compound	space group	system	lab value	functional	remark	result
monoclinic RbTlBi2O4	C2	ε_[100] = -2%, uniaxial	-	DFT (PBE)	doubtful	directionally averaged hole effective mass (harmonic mean) 2.134 m₀
tetragonal zirconia	-	-	band gap 5.78 eV (tetragonal, direct)	GW (G0W0@PBE)	-	theoretical bandgap 5.53 eV
Ru3PtPdNi	Pmm2	+2% biaxial strain in the (001) plane	-	rSCAN	-	average DOS within approximately ±0.2 eV of the Fermi level 1.474 states/eV per atom
monoclinic W2SeTe3	P21/m	-	-	r²SCAN+D3(BJ)	-	average DOS within approximately ±0.4 eV of the Fermi level 0.218 states/eV per atom
hcp thulium	P63/mmc	ε_[11-20] = -3%, uniaxial	-	PET-OMat-S (machine-learned potential)	-	energy difference ΔE with respect to the unstrained lattice 5.200 meV per atom; uniaxial stress (tension positive) -1.878 GPa
cubic K2PbCuCl6	Fm-3m	at 1 GPa	-	r2SCAN meta-GGA	doubtful	average DOS within approximately ±0.2 eV of the Fermi level 0.165 states/eV per atom
Mo2S3Se	-	free-standing 2D crystal	-	HSE06@PBE	doubtful	EA 3.35 eV
tetragonal Ti3Ta2Al11	P4mm	-	-	PET-OMAD-S (machine-learned potential)	without LO-TO splitting	highest optical phonon frequency at Γ 347 cm^-1
hexagonal Ti2SeS	P-6m2	-	-	DFT (PBEsol)	-	average DOS within approximately ±0.2 eV of the Fermi level 0.545 states/eV per atom; mean carrier speed at the Fermi energy 2.477 10⁵ m/s
orthorhombic In3GaAsSb3	Pmm2	ε_[010] = +1.6%, uniaxial	-	PET-OMat-S (machine-learned potential)	-	energy difference ΔE with respect to the unstrained lattice 1.519 meV per atom; uniaxial stress (tension positive) 0.910 GPa
MgZnO2	Cm	-1% biaxial strain in the (001) plane	-	rigid-ion Morse (force field)	-	volume 11.8 Å³/atom
rhombohedral Sm2YCdZn4	R-3m	-3% strain along [0001], no Poisson relaxation	-	DFT-LDA	-	theoretical bandgap 0.00 eV